{"compound": "HfTi3O8", "space_group": "C2/m", "system": "neutral Hf-on-Ti antisite (site 1 of 2), 36-atom cell", "method": "PBEsol", "average outward relaxation of the first-neighbor shell around the defect [Å]": 0.082, "largest atomic shift in the host crystal [Å]": 0.130}
{"compound": "InGa2Al3N6", "space_group": "Cm", "system": "neutral Al vacancy (V_Al) (site 2 of 3), calculated in a cell of 24 atoms", "method": "PBE", "average outward relaxation of the first-neighbor shell around the defect [Å]": 0.210, "largest atomic shift in the host crystal [Å]": 0.248}
{"compound": "Ga2Al3Sb5", "space_group": "R3m", "system": "neutral Sb vacancy (site 1 of 5), 30-atom cell", "method": "PBE", "average outward relaxation of the first-neighbor shell around the defect [Å]": -0.173, "largest atomic shift in the host crystal [Å]": 0.663}
{"compound": "Ce2ZrS6", "space_group": "P-3m1", "system": "neutral Zr vacancy, 36-atom cell", "method": "PBEsol", "average outward relaxation of the first-neighbor shell around the defect [Å]": 0.191, "largest atomic shift in the host crystal [Å]": 0.681}
{"compound": "h-MgO", "space_group": "P63/mmc", "system": "neutral O vacancy (V_O), calculated in a cell of 32 atoms", "method": "PBE", "average outward relaxation of the first-neighbor shell around the defect [Å]": 0.015, "largest atomic shift in the host crystal [Å]": 0.053}
{"compound": "Al4SbAs3", "space_group": "P-42m", "system": "neutral Al vacancy, under +1.5% of biaxial strain in the (001) plane, 64-atom cell", "method": "PBEsol", "average outward relaxation of the first-neighbor shell around the defect [Å]": -0.278, "largest atomic shift in the host crystal [Å]": 0.713}
{"compound": "ordered In0.625Ga0.375N", "space_group": "P-4", "system": "neutral Ga-on-In antisite defect (Ga_In) (site 1 of 4), calculated in a cell of 32 atoms", "method": "PBE", "average outward relaxation of the first-neighbor shell around the defect [Å]": -0.156, "largest atomic shift in the host crystal [Å]": 0.158}
{"compound": "HfSiC2", "space_group": "R3m", "system": "neutral Hf vacancy (V_Hf), calculated in a cell of 28 atoms", "method": "PBE", "average outward relaxation of the first-neighbor shell around the defect [Å]": 0.005, "largest atomic shift in the host crystal [Å]": 0.219}
{"compound": "Co2NiSi6", "space_group": "P-3m1", "system": "neutral Si-on-Ni antisite defect (Si_Ni), calculated in a cell of 36 atoms", "method": "PBEsol", "average outward relaxation of the first-neighbor shell around the defect [Å]": 0.104, "largest atomic shift in the host crystal [Å]": 0.108}
{"compound": "MgGaAlO4", "space_group": "Imma", "system": "neutral Al vacancy, 28-atom cell", "method": "PBE", "average outward relaxation of the first-neighbor shell around the defect [Å]": 0.252, "largest atomic shift in the host crystal [Å]": 0.278}
{"compound": "NbVN2", "space_group": "P-6", "system": "neutral vanadium vacancy (Vac_V) (site 3 of 3), calculated in a cell of 36 atoms", "method": "PBEsol", "average outward relaxation of the first-neighbor shell around the defect [Å]": 0.114, "largest atomic shift in the host crystal [Å]": 0.128}
{"compound": "ordered In0.5Ga0.5P0.75Sb0.25", "space_group": "Cmm2", "system": "neutral Ga-on-Sb antisite defect (Ga_Sb), calculated in a cell of 32 atoms", "method": "PBEsol", "average outward relaxation of the first-neighbor shell around the defect [Å]": -0.151, "largest atomic shift in the host crystal [Å]": 0.292}